We ran DD-PBE0 on HSE06 geometries on the Fe_{Ga}–As_{N} complex in gallium nitride (charge -1, spin 2, about C1 symmetry, nucleus: Ga with 4 N at 1.90 to 1.96 Å, 3.26 Å from the atom with the most spin) (remark: the isotropic part lacks core polarization) and found that its isotropic ⁶⁹Ga hyperfine coupling a is 10.8 MHz and its axial ⁶⁹Ga hyperfine coupling b (A∥ = a + 2b) is 0.75 MHz. We ran DD-PBE0 on HSE06 geometries on the Ti_{Ga}–Al_{Ga} complex in β-gallium oxide (charge 0, spin 1/2, on the Ga site with 6 O at a mean 2.00 Å and the Ga site with 6 O at a mean 2.00 Å, about C1 symmetry, nucleus: Ga with 4 O at 1.82 to 1.86 Å, 3.33 Å from the atom with the most spin) (remark: rough, as it's sensitive to the k-mesh; the isotropic part lacks core polarization) and found that its isotropic ⁶⁹Ga hyperfine coupling a is 39.9 MHz and its axial ⁶⁹Ga hyperfine coupling b (A∥ = a + 2b) is 1.31 MHz.